DFT results

We ran r²SCAN-D4//ωB97X-D3(BJ) on gaseous SiF(NH2)2 (name: diamidofluorosilicon) (remark: not checked against measurements) and found that its vertical ionization energy is 8.02 eV, its adiabatic ionization energy is 6.45 eV, its vertical electron affinity is 0.32 eV, its adiabatic electron affinity is 0.90 eV and its anion vertical detachment energy is 1.92 eV. We ran transition-state theory on r²SCAN+rVV10 on the reaction HfCl4 → HfCl3* + Cl* (with one of the surface's OH pulled off it and onto the Hf) on Cu$_{2}$O(100) surface bearing 5.6 bridging OH groups per nm², representing the native oxide of copper (A = 1.43 nm², P = 10 Pa) (remark: this method missed its lab check on sticking probabilities; a lower path may exist; the product can fall back, so it assumes a further step that takes 1 s) and found that its log10 of the net rate per site in s⁻¹, ignoring competing reactions (150 °C) is 3.2, its log10 of the net rate per site in s⁻¹, ignoring competing reactions (250 °C) is 2.7, its log10 of the net rate per site in s⁻¹, ignoring competing reactions (350 °C) is 2.4 and its log10 of the net rate per site in s⁻¹, ignoring competing reactions (450 °C) is 1.0. When a Zn atom (bonded to 4 O; 3.19 Å from the defect) at an O vacancy (charge +2; the missing O was bonded to 1 Ga and 3 Zn; nearest metals Zn at 2.3 Å, Zn at 2.4 Å, Ga at 2.7 Å, Zn at 2.7 Å and Zn at 3.2 Å) in amorphous gallium-zinc oxide (1:5 Ga:Zn) is calculated with HSE06 on r²SCAN geometries (remark: such values missed their lab check; a learned potential made the glass), the quadrupole coupling C_Q of ⁶⁷Zn is -11.8 MHz. We ran PBEsol on Lu$_{3}$Ni$_{7}$B$_{2}$ (P6$_{3}$/mmc) (r2SCAN-relaxed structure) and found that its product ρλ of resistivity and mean free path (constant mean free path, along a) is 23.7 ×10⁻¹⁶ Ω m², its product ρλ of resistivity and mean free path (constant mean free path, along c) is 12.8 ×10⁻¹⁶ Ω m² and its product ρλ of resistivity and mean free path (constant mean free path, from the conductivity's mean over directions) is 18.5 ×10⁻¹⁶ Ω m². When SiC (P63mc) (4H polytype, in compression along [0001], other stresses relaxed) is calculated with r2SCAN, the true compressive stress (at 12% compressive strain) is 74.9 GPa, the true compressive stress (at 14% compressive strain) is 85.1 GPa, the true compressive stress (at 16% compressive strain) is 93.2 GPa, the true compressive stress (at 18% compressive strain) is 96.8 GPa, the true compressive stress (at 20% compressive strain) is 98.2 GPa and the true compressive stress (at 21% compressive strain) is 97.9 GPa. When the gas-phase reaction AlHBr2 → AlBr + HBr is calculated with CCSD(T)//PBE0-D3(BJ) (remark: the same calculation in ωB97M-V missed its lab check), the reaction enthalpy at 298 K is 210.1 kJ/mol. When boron substituting for aluminum in ordered Sc$_{0.125}$Al$_{0.875}$N (Cm) (chemically ordered alloy, 4b site, 4 N neighbors, mean bond length 1.89 Å) is calculated with DD-RSH-CAM (remark: this charge state isn't settled), the distance from the B atom to its nearest neighbour, N (charge -1) is 1.53 Å and the displacement of the B atom from the lattice site (charge -1) is 0.76 Å. We ran transition-state theory on ωB97M-V//r²SCAN+rVV10 on tetrakis(dimethylamido)hafnium adsorbed on a full inhibitor layer of benzotriazole (bound by benzotriazole + NH2* → C6H4N3* + NH3; 3.4 per nm²) on amorphous Si$_{3}$N$_{4}$ with 4.3×10¹⁴ cm⁻² NH$_{2}$ and 4.3×10¹⁴ cm⁻² NH (slab cell with a surface area of 1.16 nm²) (remark: not checked against measurements; one patch of a glass that a learned potential made; the slab has a lower form; with estimated vibrations) and found that its log10 of the rate constant of molecular desorption in s⁻¹ (150 °C) is 10.3, its log10 of the rate constant of molecular desorption in s⁻¹ (250 °C) is 12.0 and its log10 of the rate constant of molecular desorption in s⁻¹ (350 °C) is 13.1. We ran r²SCAN on r²SCAN+rVV10 geometries on the reaction Si-Si + HF → Si-F + H-Si of one molecule with one Si-Si bond in SiOₓ (amorphous, x = 1.5, cell formula Si$_{44}$O$_{66}$) (for a typical Si–Si bond of 2.32 Å, with 3 O and 1 Si neighbors on the attacked atom and 2 O and 2 Si on the leaving atom, whose other bonds make angles of 97°, 109° and 130° with this bond) (remark: not checked against measurements; the glass is a bond-switching model) and found that its energy of the molecule beside the bond before it reacts (relative to the free gas and the empty glass) is 0.04 eV. We ran HSE06 at r²SCAN's lattice on a complex of nitrogen substituting for oxygen and strontium substituting for hafnium in baddeleyite-type HfO$_{2}$ (charge state -1, 3-fold coordinated O site, C1 symmetry) and found that its bond length N-O (at the defect) is 1.510 Å. We ran PBEsol ΔSCF on r²SCAN+rVV10 geometries on a C atom (in C2H6N; bonded to 3 H and N; one of 2 alike) of the adsorbed product of the step Ti(NMe2)4 → Ti(NMe2)3* + NMe2* on bare Ru(0001) (coverage 0.99 per nm²) (remark: not checked against measurements; the product may have lower forms) and found that its core-level C 1s binding-energy shift (relative to C bonded to 3 H and N in gaseous Ti(NMe2)4, after adding the adsorbate-free surface's work function) is -0.50 eV. We ran r²SCAN+rVV10//rev-vdW-DF2 on AlI$_{3}$/RhAl(110) with mixed Al/Rh termination (remark: the same calculation in rev-vdW-DF2 missed its lab check on binding energies; some starts fell apart, so it may be short-lived) and found that its harmonic free energy of adsorption at 10 Pa (200 °C) is -1.99 eV, its harmonic free energy of adsorption at 10 Pa (300 °C) is -1.73 eV and its harmonic free energy of adsorption at 10 Pa (400 °C) is -1.47 eV. When Ni(CH$_{2}$CHCH$_{2}$)/δ-Ni$_{2}$Si(100) (Ni-terminated, axes b < a < c) is calculated with rev-vdW-DF2 (remark: this method missed its lab check), the formation energy (against Ni(s), CH4(g) and H2(g)) is 1.98 eV. We ran harmonic transition-state theory on rev-vdW-DF2 on *CH$_{3}$CH$_{2}$CH$_{2}$ → *CH$_{3}$CH$_{2}$CH + *H on the Ni/Si-terminated NiSi(111) facet (remark: this method missed its lab check on barriers; the barrier may be too low, as DFT didn't follow the whole path) and found that its log10 of the forward rate constant in s⁻¹ (200 °C) is -0.2, its log10 of the forward rate constant in s⁻¹ (300 °C) is 2.1, its log10 of the forward rate constant in s⁻¹ (400 °C) is 3.7 and its log10 of the backward rate constant in s⁻¹ (300 °C, per site at unit coverages) is 2.7. When an O atom (bonded to 2 In and 1 Ga; 3.69 Å from the defect) at an O vacancy (charge +2; the missing O was bonded to 2 In and 2 Zn; nearest metals Zn at 2.1 Å, In at 2.4 Å, In at 2.5 Å, Zn at 2.5 Å and In at 3.2 Å) in amorphous 3:1:2 indium-gallium-zinc oxide is calculated with r2SCAN (remark: not checked against measurements; a learned potential made the glass; without the cell's charged background, about 0.2 eV higher per unit of positive charge; with the core hole its sign may differ), the initial-state O 1s binding-energy shift (relative to its element's mean in the defect-free film) is -0.06 eV and the initial-state O 1s binding-energy shift (relative to the same atom without the defect) is 0.21 eV. When H2O adsorbed on a full inhibitor layer of 2,2,6,6-tetramethyl-3,5-heptanedione (enol) (bound by Hthd → C11H19O2* + ½ H2; 1.3 per nm²) on bare Cu(111) (1.48 nm² cell) is calculated with r²SCAN+rVV10 (remark: includes a rearrangement of the surface), the shortest distance from the molecule's O to the surface's Cu is 2.12 Å, the shortest distance from the molecule's H to the surface's O is 1.70 Å and the net Bader charge of the adsorbed molecule is 0.03 e.